First-principles data

crystal, space group, case, method, theoretical Eg [eV]
CdSb₂PbO₆, "R3, No. 146", -, LDA, 1.6
K₂RbBiF₆, "R3, No. 146", -, HSE06, 6.3
Ca₄SOF₄, "C2/m, No. 12", -, MS1, 4.9
CdIn₂GeO₆, "R-3, No. 148", on the lattice of CdIn2SiO6, B1WC, 2.5
CsRb₃Au₂Bi₂, "Pm, No. 6", -, HSEsol, 1.2
LiRhF₄, "Cmmm, No. 65", -, SG4, 1.0
MgCuO2, Cmme, -1.5% uniaxial strain along [010], HSE06, 0.0
Co₄Si, "I4/m, No. 87", -, r2SCAN, 0.0